* GaAl3PSb3 (Amm2), Se substituting for P, 1 in 4: r²SCAN lattice parameter a 4.287 angstrom, cell length b 8.504 angstrom, lattice parameter c 11.94 angstrom, doped-site bond distance d_avg, averaged over the 4 nearest neighbours 2.636 angstrom, relative variation of the volume per atom 1.280 %
* tetragonal ordered Ni₃In₀.₅Al₀.₅ (P4/mmm): PBEsol lattice parameter a 3.615 angstrom, lattice parameter c 7.162 angstrom, theoretical density 8.764 g/cm³, ⟨d_NN⟩ 2.491 angstrom, mean Al–neighbor distance (12 nearest neighbors) 2.498 angstrom
* zincblende cadmium sulfide (F4̄3m), chromium substitutional on cadmium (CrCd), 1 in 16: r²SCAN lattice parameter a 5.857 angstrom, doped-site bond distance d_avg, averaged over the 4 nearest neighbours 2.410 angstrom, relative variation of the volume per atom -1.075 %
* orthorhombic ordered InSe₀.₇₅S₀.₂₅ (Imm2): r²SCAN+D3(BJ) lattice parameter a 3.984 angstrom, cell length b 33.52 angstrom, lattice parameter c 6.898 angstrom